DFT results

bare (0001) face of alpha-phase Al₂O₃, reaction Al(acac)2* + Hacac(g) → Al(acac)3* + H* (on O) at a top Al atom (originally bonded to 3 O), 1.37 nm² supercell
functional: RPBE//r²SCAN+rVV10
remark: not checked against measurements; a state may be metastable; crowded by its periodic images
energy of reaction for ligand uptake: -0.03 eV

α-AlF3(01-12) with one added AlF3 unit, reaction Al(CO)* + CO(g) → Al(CO)2* at the added Al atom (originally bonded to 5 F), 1.92 nm² cell
functional: rev-vdW-DF2//r²SCAN+rVV10
remark: not checked against measurements; a state may be metastable
energy of reaction for ligand uptake: -0.13 eV